Simulation summary

Compound & Symmetry & Theory & Frequency of the lowest Γ-point optical mode (negative values denote imaginary frequencies) [cm^-1] \\
\hline
rhombohedral Ba2TlSbO6 & R-3, #148 & DFT (LDA) & 35.67 \\